Simulation summary

1. Ti4BN2 (Cmcm), dilute Hf solute: r²SCAN heat of solution of Hf on Ti's site -0.22 eV, heat of solution of Hf on Ti's site at saturation 0.15 eV, change of volume by one atom of Hf on Ti's site 4.6 Å³